When Ba₂ClInO₃ [P4/nmm] is calculated with HSE06, the calculated band gap is 3.40 eV. When InAlTe2 [I4/mcm] is calculated with HSE06, the calculated band gap is 0.20 eV.